- Ag2ZnF6 (space group P21/c, no. 14): r²SCAN average Bader volume per Ag atom 15.9 Å^3, average Bader volume per Zn atom 8.7 Å^3, average Bader volume per F atom 14.6 Å^3